Relaxed structures from a DFT study of Sn on Ga's site next to interstitial H in GaAs (F-43m)

They can include metastable forms, forms that only their symmetry keeps from distorting, and reference structures, such as a clean host or a free molecule. Many lattices were held, and may come from another functional. Learned potentials proposed many of the starting structures, and made any amorphous part.

A supercell with the defect (108 As, 107 Ga, 1 H and 1 Sn atoms, charge +1, net moment 1 μB), relaxed in HSE06:
217
Lattice="0 0 -17.0037 17.0042 0 0 0 -17.0043 0" pbc="T T T"
Ga 5.664 -17.001 -17
Ga 2.833 -14.172 -17
Ga 8.506 -14.181 -16.993
Ga 14.176 -14.173 -16.998
Ga 11.347 -11.352 -16.987
Ga 0.004 -11.341 -17
Ga 5.666 -11.339 -16.996
Ga 2.824 -8.499 -16.993
Ga 8.503 -8.501 -16.99
Ga 14.211 -8.507 -16.963
Ga 0.001 -5.664 -17.002
Ga 5.653 -5.658 -16.988
Ga 2.832 -2.829 -16.999
Ga 8.497 -2.793 -16.962
Ga 0 -0.001 -17.001
Ga 11.341 0 -17.001
As 1.416 -15.588 -15.586
As 7.083 -15.589 -15.582
As 12.757 -15.588 -15.587
As 4.249 -12.755 -15.584
As 9.92 -12.76 -15.58
As 15.59 -12.754 -15.584
As 1.415 -9.921 -15.582
As 7.083 -9.921 -15.585
As 12.76 -9.922 -15.58
As 4.244 -7.084 -15.58
As 9.92 -7.084 -15.582
As 15.61 -7.079 -15.564
As 12.753 -4.251 -15.589
As 1.416 -4.247 -15.587
As 7.081 -4.244 -15.581
As 4.25 -1.414 -15.585
As 9.925 -1.393 -15.563
As 15.587 -1.417 -15.587
Ga 8.501 -16.992 -14.157
Ga 0.001 -14.172 -14.169
Ga 5.665 -14.172 -14.169
Ga 11.341 -14.175 -14.168
Ga 2.832 -11.339 -14.169
Ga 8.502 -11.34 -14.17
Ga 14.175 -11.341 -14.166
Ga 0.011 -8.504 -14.158
Ga 5.665 -8.503 -14.17
Ga 11.341 -8.504 -14.17
Ga 2.83 -5.664 -14.168
Ga 8.5 -5.664 -14.17
Ga 14.172 -5.664 -14.169
Ga 0 -2.832 -14.17
Ga 5.664 -2.83 -14.166
Ga 11.34 -2.832 -14.169
Ga 2.833 0.001 -14.169
Ga 14.173 -0.001 -14.17
As 4.249 -15.587 -12.753
As 15.588 -15.588 -12.754
As 1.417 -12.754 -12.753
As 7.085 -12.756 -12.755
As 12.757 -12.758 -12.754
As 4.248 -9.919 -12.755
As 9.92 -9.921 -12.758
As 15.593 -9.921 -12.755
As 1.42 -7.081 -12.75
As 7.082 -7.083 -12.758
As 12.756 -7.084 -12.756
As 4.246 -4.247 -12.754
As 9.919 -4.248 -12.756
As 15.588 -4.247 -12.754
As 1.416 -1.415 -12.754
As 7.082 -1.411 -12.755
As 12.756 -1.417 -12.754
As 9.923 -15.583 -12.749
Ga 8.502 -8.502 -11.351
Ga 2.832 -14.173 -11.338
Ga 8.499 -14.176 -11.341
Ga 14.174 -14.172 -11.337
Ga 0.001 -11.339 -11.337
Ga 5.66 -11.345 -11.347
Ga 11.339 -11.34 -11.347
Ga 2.827 -8.505 -11.343
Ga 14.181 -8.499 -11.346
Ga 0.002 -5.664 -11.34
Ga 5.665 -5.665 -11.347
Ga 11.344 -5.661 -11.346
Ga 2.833 -2.83 -11.337
Ga 8.505 -2.823 -11.347
Ga 14.175 -2.829 -11.337
Ga 0.001 0.001 -11.337
Ga 5.665 0.001 -11.337
Ga 11.341 0.002 -11.34
As 1.417 -15.587 -9.92
As 7.084 -15.589 -9.922
As 12.757 -15.588 -9.923
As 4.249 -12.755 -9.921
As 9.927 -12.765 -9.931
As 15.59 -12.755 -9.921
As 1.415 -9.919 -9.922
As 7.083 -9.921 -9.935
As 12.769 -9.928 -9.937
As 4.237 -7.076 -9.933
As 9.919 -7.084 -9.934
As 15.594 -7.084 -9.925
As 1.416 -4.247 -9.924
As 7.076 -4.234 -9.938
As 12.756 -4.248 -9.924
As 4.248 -1.413 -9.922
As 9.92 -1.41 -9.925
As 15.589 -1.414 -9.919
Ga 14.174 -17.001 -8.506
Ga 0.001 -14.172 -8.505
Ga 5.66 -14.181 -8.51
Ga 11.339 -14.181 -8.505
Ga 8.47 -11.376 -8.542
Ga 2.824 -11.344 -8.51
Ga 14.178 -11.339 -8.504
Ga 0 -8.503 -8.505
Ga 5.625 -8.534 -8.545
Ga 11.367 -8.489 -8.548
Ga 2.824 -5.665 -8.505
Ga 14.186 -5.658 -8.517
Ga 8.515 -5.636 -8.548
Ga 0.004 -2.83 -8.506
Ga 5.665 -2.826 -8.505
Ga 11.346 -2.819 -8.516
Ga 2.832 0.001 -8.505
Ga 8.502 0 -8.505
As 9.994 -10.002 -7.166
As 7.001 -7.01 -7.17
As 4.248 -15.589 -7.085
As 9.92 -15.592 -7.087
As 15.592 -15.589 -7.087
As 1.415 -12.756 -7.085
As 7.083 -12.768 -7.087
As 12.768 -12.772 -7.093
As 4.236 -9.92 -7.087
As 15.589 -9.921 -7.087
As 1.412 -7.083 -7.088
As 12.773 -7.095 -7.108
As 4.232 -4.234 -7.095
As 9.909 -4.231 -7.106
As 15.593 -4.244 -7.089
As 1.415 -1.411 -7.088
As 7.083 -1.414 -7.087
As 12.76 -1.411 -7.089
Ga 11.422 -5.584 -5.757
Ga 0.013 -16.992 -5.669
Ga 2.829 -14.176 -5.671
Ga 8.503 -14.186 -5.667
Ga 14.181 -14.181 -5.664
Ga 5.628 -11.377 -5.7
Ga 11.368 -11.382 -5.652
Ga 0 -11.34 -5.668
Ga 2.819 -8.502 -5.668
Ga 14.184 -8.501 -5.666
Ga -0.001 -5.664 -5.67
Ga 5.622 -5.636 -5.655
Ga 2.823 -2.823 -5.665
Ga 8.503 -2.82 -5.667
Ga 14.211 -2.794 -5.672
Ga 5.665 0 -5.668
Ga 11.341 -0.001 -5.669
Sn 8.52 -8.481 -5.65
As 12.756 -15.591 -4.251
As 12.775 -9.942 -4.26
As 4.236 -7.084 -4.251
As 15.591 -7.084 -4.25
As 1.414 -4.248 -4.251
As 7.064 -4.231 -4.261
As 12.8 -4.204 -4.271
As 4.244 -1.41 -4.251
As 9.92 -1.413 -4.25
As 1.421 -15.583 -4.248
As 7.083 -15.592 -4.25
As 4.239 -12.765 -4.243
As 9.92 -12.769 -4.25
As 15.594 -12.76 -4.25
As 7.004 -10.002 -4.177
As 1.413 -9.921 -4.25
As 15.611 -1.393 -4.246
As 10.229 -6.78 -3.941
H 11.125 -5.87 -3.047
Ga 0.002 -14.175 -2.829
Ga 5.665 -14.181 -2.832
Ga 11.344 -14.181 -2.826
Ga 8.518 -11.382 -2.802
Ga 14.187 -11.352 -2.823
Ga 2.824 -11.34 -2.831
Ga -0.001 -8.504 -2.829
Ga 5.622 -8.489 -2.803
Ga 2.824 -5.661 -2.827
Ga 14.17 -5.671 -2.837
Ga 0 -2.832 -2.83
Ga 5.654 -2.819 -2.824
Ga 11.333 -2.835 -2.837
Ga 2.83 0.002 -2.83
Ga 8.501 -0.001 -2.829
Ga 14.172 0 -2.83
Ga 11.421 -8.593 -2.749
Ga 8.414 -5.584 -2.748
As 4.246 -15.588 -1.414
As 9.92 -15.591 -1.414
As 15.588 -15.588 -1.414
As 1.416 -12.758 -1.413
As 7.076 -12.772 -1.402
As 12.757 -12.758 -1.413
As 4.233 -9.928 -1.401
As 9.911 -9.942 -1.395
As 15.594 -9.922 -1.41
As 1.414 -7.084 -1.415
As 7.062 -7.095 -1.397
As 12.799 -7.106 -1.371
As 15.584 -4.251 -1.418
As 4.246 -4.248 -1.414
As 9.899 -4.204 -1.369
As 1.416 -1.417 -1.414
As 7.082 -1.411 -1.411
As 12.752 -1.42 -1.418
Ga 11.333 -5.671 0.001
Ga 14.171 -2.834 0.001
